DFT results

PBEsol on HSE06 geometries run on α-quartz silica in P3221, (B_{Si}–V_{O}) defect complex, charge 0, spin 1/2, about C1 symmetry finished: total spin population on the B atoms = 0.02 electrons, total spin population on the O atoms = 0.28 electrons, total spin population on the Si atoms = 0.70 electrons